First-principles data

[the study of adsorption in HSE06+D4 (starting from r²SCAN's structures)] VRh4Zn5 (#65), (010) surface plane: adsorption energy of hydrogen from HSE06 with the D4 dispersion correction = -0.07 eV, energy of adsorption of CO from the D4-corrected HSE06 hybrid functional = -0.49 eV, HSE06+D4 adsorption energy difference ΔE_H* − ΔE_CO* = 0.43 eV
[r²SCAN] La3Ge2Si (#63): net magnetization = 0.00 Bohr magnetons per atom
[r²SCAN] HfV2 (#194), (11-22) surface plane: surface formation energy = 2.04 J/m²
[r²SCAN] tungsten disilicide (#21): density ρ = 9.94 g/cm³, E_coh = 6.04 eV/atom, DOS at the Fermi level = 0.024 per eV per atom [experiment: WSi2 (MoSi2 type (C11b), I4/mmm): density 9.75 g/cm³ (X-ray density)]
[r²SCAN] Cd3SiAs2S2 (P-4m2): K0 = 63 GPa
[r²SCAN] Sr3Ti2O7 (#123): net magnetization = 0.00 Bohr magnetons per atom
[r²SCAN+rVV10] lanthanum vanadate (#88), (118) surface plane (remark: perhaps lowered by a distortion): surface formation energy = 1.02 J/m²
[r²SCAN] Ta3Al2C (P4132): average volume per atom = 14.6 Å³ per atom
[PBE0] delta-LiV2O5: site magnetic moment (max.) = 0.67 μB, magnetisation μ0M = 0.12 T
[r²SCAN+rVV10] BaRuGe (#129): net magnetization = 0.00 Bohr magnetons per atom
[r²SCAN] Ag2GaBO4 (I-4): K0 = 153 GPa
[r²SCAN] Ga3Zr8Si5Te8 (#115): DOS at the Fermi level = 0.308 per eV per atom